With r2SCAN+rVV10, we obtain for monoclinic HgO8PuS2 (space group C2/m) a principal EFG component V_zz at the S site of -4.95 ×10²¹ V/m², an asymmetry parameter of the electric field gradient at S of 0.03, an absolute value of the nuclear quadrupole coupling constant of sulfur of 8.30 MHz and a highest nuclear quadrupole resonance frequency of sulfur of 4.15 MHz.